Computed values

Compound	Space group	Theory	Result
tetragonal intermetallic BaAu2ZnIn	I-4m2, #119	DFT (r2SCAN)	C11 75.2 GPa; C12 50.7 GPa; C13 56.4 GPa; C33 79.6 GPa; C44 24.5 GPa; C66 6.8 GPa
cubic intermetallic Y12Pd6Al	Im-3, #204	DFT (r2SCAN)	interband imaginary permittivity ε″ at 0.5 eV 57; interband imaginary permittivity ε″ at 0.75 eV 43; interband imaginary permittivity ε″ at 1 eV 44; interband imaginary permittivity ε″ at 1.25 eV 38; interband imaginary permittivity ε″ at 1.5 eV 25; interband imaginary permittivity ε″ at 2 eV 18
trigonal Hf4GeAs3	P-3m1, #164	DFT (r2SCAN)	C_abs/V of a small sphere in water (400–700 nm) 16 μm²/μm³; C_abs/V of a small sphere in water (700–1350 nm) 5.9 μm²/μm³
SrMgPt2Zn2	P-3m1	DFT (r2SCAN)	orbital-resolved DOS at EF for Sr 4d (eV⁻¹ per Sr atom) 0.45; orbital-resolved DOS at EF for Pt 5d (eV⁻¹ per Pt atom) 0.14; orbital-resolved DOS at EF for Zn 3d (eV⁻¹ per Zn atom) 0.007
BaSrCuGe	R3m	r²SCAN+rVV10	orbital-resolved DOS at EF for Ba 5d (eV⁻¹ per Ba atom) 0.72; orbital-resolved DOS at EF for Sr 4d (eV⁻¹ per Sr atom) 0.50; orbital-resolved DOS at EF for Cu 3d (eV⁻¹ per Cu atom) 0.13; orbital-resolved DOS at EF for Ge 4s (eV⁻¹ per Ge atom) 0.017; orbital-resolved DOS at EF for Ge 4p (eV⁻¹ per Ge atom) 0.67
cubic CaIn5O8 (calcium indium oxide)	F-43m, #216	DFT (r2SCAN)	DOS at EF 0.094 per eV per atom
monoclinic Mn(NH3)2I2	C2/m, #12	r²SCAN+U+rVV10	me* 1.60 m0
Ca2RuZn3	R-3m	DFT (r2SCAN)	shear elastic modulus 32.7 GPa; E 85.9 GPa; Poisson ratio 0.31; density 5.62 g/cm^3; bulk modulus under hydrostatic loading 75.5 GPa; universal anisotropic index 0.68